Computed values

At the r2SCAN+U+rVV10 shifted to the HSE06 gap level, Ti₂I₂BrCl in Pmn2₁, orthorhombic shows a calculated onset–gap separation (E_onset − E_gap) of 0.07 eV, a direct absorption onset at α = 10 μm⁻¹ of 4.63 eV, a direct absorption coefficient at 589 nm of 0.00 per μm and a theoretical maximum power conversion efficiency of a 0.5 μm thick solar cell from direct absorption of 8.5 %.

At the r²SCAN level, ordered Hf₀.₅Zr₀.₅Ir₃ in P4/mmm, tetragonal shows a volume per atom of 15.4 Å3/atom.